Simulation summary

With transition-state theory on optB88-vdW//r2SCAN+rVV10, we obtain for the reaction O-[C6H15Si]* + HfCp(NMe2)3 → O-Hf(C5H5)(NMe2)2* + [C6H15Si]NMe2 (HfCp(NMe2)3 = (cyclopentadienyl)tris(dimethylamido)hafnium) at a full inhibitor layer of butyl(dimethylamino)dimethylsilane (bound by SiMe2(nBu)(NMe2) + H* → SiC6H15* + C2H7N; 2.1 per nm²) on a-SiO₂ slab with 4.1 surface OH per nm² (1.45 nm² surface unit cell, gas-phase pressure of 10 Pa) (remark: not checked against measurements; a higher saddle may lie on the way; from a constrained structure, not a true saddle; one patch of a glass that a learned potential made; the slab has a lower form; with estimated vibrations) a log10 k_fwd (k_fwd in s⁻¹, adsorbed reactant) at 250 °C of -20.1.

Calculations on the reaction N-H* + B2H6 → N-B2H5* + H2 on a-Si₃N₄ surface bearing 4.3 NH₂ groups and 4.3 NH groups per nm² (1.16 nm² surface unit cell, gas-phase pressure of 10 Pa) with transition-state theory on optB88-vdW//r2SCAN+rVV10 (remark: r2SCAN+rVV10 missed its lab check on sticking probabilities; a higher saddle may lie on the way; its edge-sharing tetrahedra may be unusually reactive; one patch of a glass that a learned potential made; other bonds change too; the saddle may be that of another motion; the slab has a lower form; with estimated vibrations) yield a log10 k_fwd (k_fwd in s⁻¹, adsorbed reactant) at 250 °C of -6.1.

With transition-state theory on rev-vdW-DF2//r2SCAN+rVV10, we obtain for the reaction [I]* + Hf(NMe2)4 → NMe2* + [I]Hf(NMe2)3 (Hf(NMe2)4 = tetrakis(dimethylamido)hafnium) at a full inhibitor layer of iodoethane (bound by EtI → C2H4* + I* + ½ H2; 2.5 per nm²) on bare Ru(0001) slab (1.57 nm² surface unit cell, gas-phase pressure of 10 Pa) (remark: not checked against measurements; from a constrained structure, not a true saddle; the products lie above the transition state; with estimated vibrations) a log10 k_fwd (k_fwd in s⁻¹, adsorbed reactant) at 250 °C of -8.2.

Calculations on the reaction [CH3O3S]* + HfCp(NMe2)3 → NMe2* + [CH3O3S]Hf(C5H5)(NMe2)2* (HfCp(NMe2)3 = (cyclopentadienyl)tris(dimethylamido)hafnium) at a full inhibitor layer of methanesulfonic acid (bound by MeSO3H → CH3SO3* + ½ H2; 5.4 per nm²), less one molecule per cell, on bare Cu(111) slab (1.48 nm² surface unit cell, gas-phase pressure of 10 Pa) with transition-state theory on optB88-vdW//r2SCAN+rVV10 (remark: not checked against measurements; an unconfirmed saddle; the reference layer relaxed to a lower form; with estimated vibrations) yield a log10 k_fwd (k_fwd in s⁻¹, adsorbed reactant) at 250 °C of -1.8.

With transition-state theory on rev-vdW-DF2//r2SCAN+rVV10, we obtain for the reaction WF6 → WF5* + F* at a full inhibitor layer of aniline (bound by aniline + OH* → C6H6N* + H2O; 4.5 per nm²), less one molecule per cell, on a-Al₂O₃ slab with 7.2 surface OH per nm² (1.11 nm² surface unit cell, gas-phase pressure of 10 Pa) (remark: not checked against measurements; an unconfirmed saddle; one patch of a glass that a learned potential made; the slab has a lower form; with estimated vibrations) a log10 k_fwd (k_fwd in s⁻¹, adsorbed reactant) at 400 °C of -0.4.

With transition-state theory on optB88-vdW//r2SCAN+rVV10, we obtain for the reaction Ru(EtCp)2 → Ru(EtCp)* + EtCp* (Ru(EtCp)2 = bis(ethylcyclopentadienyl)ruthenium) on Cu₂O(100) with 5.6 bridging OH per 100 Å² (model for the native oxide on copper) (1.43 nm² surface unit cell, gas-phase pressure of 10 Pa) (remark: r2SCAN+rVV10 missed its lab check on sticking probabilities; the saddle may be that of another motion; with estimated vibrations) a log10 k_fwd (k_fwd in s⁻¹, adsorbed reactant) at 250 °C of -17.5.

Calculations on the reaction phenol → C6H5O* + H* (by C-H scission) on bare W(110) (1.13 nm² cell, gas at 10 Pa) with transition-state theory on optB88-vdW//r2SCAN+rVV10 (remark: r2SCAN+rVV10 missed its lab check on sticking probabilities; with estimated vibrations) yield a log10 k_fwd (k_fwd in s⁻¹, adsorbed reactant) at 250 °C of 5.5.

Calculations on the reaction [C2H3O2]* + Hf(OtBu)4 → OtBu* + [C2H3O2]Hf(OtBu)3* (Hf(OtBu)4 = tetrakis(tert-butoxo)hafnium) at a full inhibitor layer of acetic acid (bound by AcOH + OH* → C2H3O2* + H2O; 6.7 per nm²), less one molecule per cell, on a-HfO₂ slab with 6.7 surface OH per nm² (1.19 nm² surface unit cell, gas-phase pressure of 10 Pa) with transition-state theory on optB88-vdW//r2SCAN+rVV10 (remark: not checked against measurements; crowded by its periodic images; from a constrained structure, not a true saddle; one patch of a glass that a learned potential made; other bonds change too; with estimated vibrations) yield a log10 k_fwd (k_fwd in s⁻¹, adsorbed reactant) at 250 °C of -4.7.